Simulation summary

* PdAu4Ag3, film, in (100) orientation,, about 10 Å thick ({110} on the underlying tetragonal axes), with Cu for the outermost Ag: GGA-PBEsol mean nearest-neighbour (NN) spacing 2.734 Å, geometric thickness (center to center of the outermost atoms) 7.985 Å, nearest-neighbour separation between a substitutional atom and the host film 2.628 Å